Calculated properties

1. unsupported 5-cation-layer (111) slab cleaved from ferroelectric o-ZrO2 (Pca21), polar axis c, with 1 HCl taken up on each face per 46 Å² cell: r2SCAN+rVV10 (remark: not checked against measurements; it may have no barrier to the lower form; only metastable) interlayer relaxation between cation layers 1 and 2 relative to the bulk (numbered from the positive polar surface) -1.4 %, interlayer relaxation between cation layers 2 and 3 relative to the bulk (numbered from the positive polar surface) 0.9 %, interlayer relaxation between cation layers 4 and 5 relative to the bulk (numbered from the positive polar surface) 0.3 %